Compound & Symmetry & Theory & Result \\
\hline
BaAg2O4 & I41/a & r2SCAN+U & modulus of elasticity in shear 31 GPa; elastic modulus (E) 83 GPa \\
CdInAsS & R3m, rhombohedral & r2SCAN+rVV10 & E$_f$ -0.55 eV/atom \\